Simulation summary

- CaZr(AsO4)2 (I-4m2), at 300 K: r²SCAN phonon frequency at which cumulative κ_lat reaches 50% of the total 81 1/cm, phonon frequency at which cumulative κ_lat reaches 90% of the total 194 1/cm